Calculated properties

We ran HSE06+D3 on orthorhombic CuCdGaS$_{3}$ (C222$_{1}$) and found that its calculated band gap is 2.04 eV. When clinopyroxene CaMnSi$_{2}$O$_{6}$ is calculated with HSE06 hybrid DFT, the calculated band gap is 4.67 eV.